Computed values

Q: What does DFT-r2SCAN give for Ge [Pbcm]?
A: The electron density of states mass is 0.22 m_e, the effective density of conduction states at 300 K is 2.7e+18 per cm³, the distance to the next conduction band is 0.66 eV, the hole mass is 0.31 m_e, the hole density of states mass is 0.75 m_e and the effective density of valence states at 300 K is 1.6e+19 per cm³.
Measurements on Ge (Fd-3m) find a hole mass of 0.28 m_e (298 K).

Task: estimate the r2SCAN+rVV10 result for the thallium indium bromide TlIn3Br4 [Cmmm, #65].
Answer: nearest neighbours (In–Br) 3.27 Å and nearest neighbours (Tl–Br) 3.29 Å

Q: What does DFT-r2SCAN give for DyRh2Ge2 [I4/mmm]?
A: The nearest neighbours (Rh–Ge) is 2.44 Å and the nearest neighbours (Dy–Ge) is 3.16 Å.

Task: estimate the r2SCAN+U result for the americium vanadium oxide Am2VO4 [I4/mmm, #139].
Answer: volume 13.1 Å³ per atom